Simulation summary

unsupported c-HfO₂(111) film (P4̄3m, 5 cation layers), at +1.5% biaxial strain, bare, held to its symmetry by r²SCAN on r²SCAN+rVV10 geometries (remark: not checked against measurements) => total energy of the uncleaved crystal at matching strain relative to that of undeformed monoclinic bulk (space group P21/c) 184.8 meV per cation